First-principles data

crystal; symmetry; system; method; result
Na₂PdAuIn₄; Amm2; Mössbauer signal from 197Au nuclei; DFT-r2SCAN; "ΔE_Q(Au) 2.13 mm/s; principal component of the electric field gradient at the gold site 20.0 ×10²¹ V/m²; EFG asymmetry parameter η at the Au site 0.14"
IrTe₇Cl₇; P1̄; Mössbauer signal from 193Ir nuclei; r²SCAN+rVV10; "ΔE_Q(Ir) -0.67 mm/s; principal component of the electric field gradient at the iridium site -4.16 ×10²¹ V/m²; EFG asymmetry parameter η at the Ir site 0.47"
Sr₂RhIrN₂; Pmmm; Mössbauer signal from 193Ir nuclei; DFT-r2SCAN; "ΔE_Q(Ir) -8.97 mm/s; principal component of the electric field gradient at the iridium site -58.1 ×10²¹ V/m²; EFG asymmetry parameter η at the Ir site 0.01"
FrAuUTe₃; Cmcm; Mössbauer signal from 197Au nuclei; r²SCAN+rVV10; "ΔE_Q(Au) -0.52 mm/s; principal component of the electric field gradient at the gold site -4.89 ×10²¹ V/m²; EFG asymmetry parameter η at the Au site 0.19"
Sr3NiIrO6; R-3c; 193Ir Mössbauer spectrum; DFT-r2SCAN; "ΔE_Q(Ir) -3.91 mm/s; principal component of the electric field gradient at the iridium site -24.7 ×10²¹ V/m²; EFG asymmetry parameter η at the Ir site 0.41"
AuBi2Te; R-3m; 197Au Mössbauer spectrum; r²SCAN+rVV10; "ΔE_Q(Au) 0.53 mm/s; principal component of the electric field gradient at the gold site 4.97 ×10²¹ V/m²; EFG asymmetry parameter η at the Au site 0.00"
Gd₆IrI₁₀; P1̄; Mössbauer signal from 193Ir nuclei; r²SCAN+rVV10; "ΔE_Q(Ir) 6.64 mm/s; principal component of the electric field gradient at the iridium site 42.1 ×10²¹ V/m²; EFG asymmetry parameter η at the Ir site 0.39"
AuIrF6; P-1; 197Au Mössbauer spectrum; r²SCAN+rVV10; "ΔE_Q(Au) -2.00 mm/s; principal component of the electric field gradient at the gold site -18.4 ×10²¹ V/m²; EFG asymmetry parameter η at the Au site 0.38"